DFT results

amorphous InGaZnO4, O atom (bonded to 3 In; 3.03 Å from the defect) at an O vacancy holding one H (charge -1; as H on metal; the missing O was bonded to 3 In and 1 Ga; nearest metals In at 2.1 Å, In at 2.3 Å, Ga at 2.4 Å, In at 2.6 Å and Ga at 3.7 Å)
functional: HSE06 on r2SCAN geometries
remark: such values missed their lab check; a learned potential made the glass; metals trap two of the electrons, and in HSE06 such forms are almost never as stable as charge +1
C_Q (e²qQ/h) of ¹⁷O: 4.66 MHz